Calculated properties

LiV₂O₄ (P2₁/m), uniaxially strained by -4.5% along [001], zero transverse strain by PBE+rVV10L → DOS near EF (about ±0.4 eV) 0.511 states/eV per atom, spin polarization P close to the Fermi level 89.92 %, max. atomic spin moment ms 1.382 μB
cadmium hafnate (CdHfO₃) (Cm) by PBEsol → formation energy from the elements -2.53 eV per atom
chromium(II) fluoride (CrF₂) (P2₁/c), uniaxial strain ε = +2.25% along [100] by HSEsol → magnetic moment per atom 1.33 μB per atom
Pt2GeSi (P21) by PET-OMat-S (machine-learned potential) → formation energy from the elements -0.43 eV per atom
Ru₂RhNiAl₄ (R3̄m), uniaxial strain ε = -1% along [0001] by PW91 → atomic volume 13.1 A^3/atom
Sc₃Al₂InN₆ (C2/m), (001) biaxial strain, ε = +1.5% by PBEsol → maximum distance from N to its first-shell neighbors 2.385 Å, εzz (z normal to the (001) plane) -0.851 %
VNbO₄ (Cmmm), NM calculation by r²SCAN → DOS near EF (about ±0.4 eV) 0.758 states/eV per atom
titanium monosilicide (TiSi) (Cmmm), ε_biax = +3% in the (001) plane, all other strains zero by LDA (remark: without LO-TO splitting) → maximum zone-center phonon frequency (no LO-TO splitting) 339 cm⁻¹
ordered Zr₀.₅Hf₀.₅O₂ (R3̄m) by PBEsol → C33 357.3 GPa, C44 176.5 GPa, Voigt-Reuss-Hill Poisson ratio ν_VRH 0.308, speed of sound (longitudinal, polycrystalline) 6.968 km/s, polycrystalline transverse sound velocity 3.670 km/s, Debye temperature from elastic constants 553.9 K
ZnSn₂GeO₄ (Cm) by PBE → formation energy from the elements -1.20 eV per atom
AgCuIn₄ (I422) by vdW-DF-C09 (remark: without LO-TO splitting) → maximum zone-center phonon frequency (no LO-TO splitting) 206 cm⁻¹
Ag₂CoSn (Pm) by MACE-MPA-0 (machine-learned potential) → GH 20.84 GPa, isotropic Young's modulus in the Voigt–Reuss–Hill (VRH) scheme 57.38 GPa
half-Heusler TiNiSn (F-43m) by PBEsol → lattice constant a 5.866 Å, ρ 7.415 g/cc, nearest-neighbor distance averaged over all atoms 2.540 Å [experimental value: a = 5.941 Å (AgAsMg type, powder), density 7.14 g/cm³ (AgAsMg type, powder, X-ray density)]
cubic CaTiO3 (Pm-3m), at 8 GPa by rigid-ion Morse (force field) (remark: without LO-TO splitting) → maximum zone-center phonon frequency (no LO-TO splitting) 804 cm⁻¹
Sr3FeIr2O9 (Cmcm) by PBE+U → magnetic moment per atom 0.00 μB per atom
ordered Al₀.₅Ga₀.₅As (Cm) by GFN1-xTB (tight binding) → atomic volume 22.8 A^3/atom